Formula  Space group  System  Theory  Remark  Result
CuAu-I ordered InGaAs2  P-4m2  Te on As's site next to a vacancy of As, In and Ga in alternate (001) planes (the real alloy is mostly random), charge 0  r²SCAN  -  As Bader charge (one atom, 5.0 Å from the defect center) -0.70 e; average Bader charge of 2 As atoms 5.4 Å from the defect center -0.68 e; average Bader charge of 2 As atoms 5.6 Å from the defect center -0.68 e
pristine GaAs (110) facet  -  surface As atom (bonded to 3 Ga, and to Si of the adsorbate; 0.3 Å below the adsorbate-free surface's top heavy atom) beside the adsorbed product of the step Si2Cl6 → SiCl3* + SiCl3* (SiCl3 = trichlorosilyl), θ = 0.74 nm⁻²  r²SCAN on r²SCAN+rVV10 geometries  the product may have lower forms  Bader effective charge of arsenic in the ground state -0.79 e; final-state partial charge on As from Bader analysis, including the charge of the core hole -0.93 e